DFT results

Compound & System & Method & Remark & Result \\
\hline
bare W(110) & reaction [C2H5O]* + MoCl5 → Cl* + [C2H5O]MoCl4 at a full inhibitor layer of ethanol (bound by EtOH → C2H5O* + ½ H2; 6.7 per nm²), 1.48 nm² cell, gas at 10 Pa & transition-state theory on optB88-vdW//r2SCAN+rVV10 & not checked against measurements; a lower path may exist; each molecule is taken to wait as the bound ion; from a constrained structure, not a true saddle; other bonds change too; with estimated vibrations & log10 of the rate constant of the reverse reaction in s⁻¹ at 400 °C 0.3 \\
Al(N(CH3)2)2(CH3) adsorbed on Al-terminated Al3Ti(110) & - & r2SCAN+rVV10//rev-vdW-DF2 & the same calculation in rev-vdW-DF2 missed its lab check & E$_{ads}$ (negative if bound) -2.80 eV; E$_f$ (vs. Al(s), CH$_4$(g), NH$_3$(g), H$_2$(g)) 1.67 eV \\
vapor-phase elimination of atomic H from GeH$_3$(SiH$_3$) to give GeH$_2$(SiH$_3$) & - & CCSD(T)//ωB97X-D3(BJ) & not checked against measurements & 0 K bond dissociation energy 3.49 eV \\
aqueous oxidation of the Si-Ge bond of SiH-Ge at a corner of a ten-atom cage cut from silicon and capped with H, as on a (111) face, with Si elsewhere (a cluster model of SiGe) by H2O2 & 3 further explicit waters, etchant at 1 mol/L, multistep oxidation & PBE0-D3(BJ)/SMD//B3LYP-D4 & this method missed its lab check; the change with temperature is unreliable; ωB97M-V's barriers for Ge and SiGe are far above those from measured etch rates & log10 of the pseudo-first-order Eyring rate constant per bond in s⁻¹ at 80 °C and 1 mol/L etchant -6.9 \\
freestanding (011)-oriented Hf$_{0.5}$Zr$_{0.5}$O$_2$ thin film 8 cation layers thick, cut from the ferroelectric orthorhombic Pca2_1 phase & polar axis c, Hf and Zr in alternate planes, with 2 H2O taken up on each face and 1 × (H⁺ taken off on the positive face and H⁺ added on the negative face) per 37 Å² cell & r2SCAN on r2SCAN+rVV10 geometries & not checked against measurements; rough, as the bare film leaves this phase & reaction energy ΔE$_{rxn}$ for H$_2$O uptake (per cell, bare-film reference, negative if downhill) -5.243 eV \\
the aqueous cleavage of the Si-C bond of Si(CH2SiH3)(OH)2-CH2SiH3 (a cluster model of SiC or SiCO) by water & 3 further explicit waters, in pure water, direct path with no adduct & ωB97M-V/SMD//B3LYP-D4 & this method missed its lab check; the change with temperature is unreliable & Gibbs energy of activation at 80 °C taken as the largest increase from the reactants or any preceding minimum 199.4 kJ/mol; lg(k/s⁻¹) per bond from Eyring theory in pure H2O at 80 °C -16.6; Gibbs energy of activation at 160 °C taken as the largest increase from the reactants or any preceding minimum 214.5 kJ/mol; lg(k/s⁻¹) per bond from Eyring theory in pure H2O at 160 °C -12.9 \\
amorphous oxide with a metal composition of In:Ga:Zn = 2:2:1 & Ga atom (bonded to 4 O at 1.83 to 1.88 Å), defect-free, quenched sample 6 & HSE06 on r2SCAN geometries & such values missed their lab check; a learned potential made the glass & C_Q(⁷¹Ga) -13.3 MHz \\
reaction 2 Al(CH3CH(CH2)CH3)3(g) + RhCp(CO)2(g) → RhAl(s) + AlCp(g) + 6 CH3C(CH2)CH3(g) + 2 CO(g) + 3 H2(g) & - & CCSD(T) with measured sublimation enthalpies and rev-vdW-DF2's formation energy of the solid & - & change in enthalpy on reaction, ΔH, at 298 K 3.10 eV \\